Crystal & Space group & Theory & Magnetic moment per atom [Bohr magnetons per atom] \\
\hline
PbHfTiSnO6 & R3m & DFT (r2SCAN) & 0.00 \\
Zr2Ru4SnGe & R-3m & DFT (r2SCAN) & 0.00 \\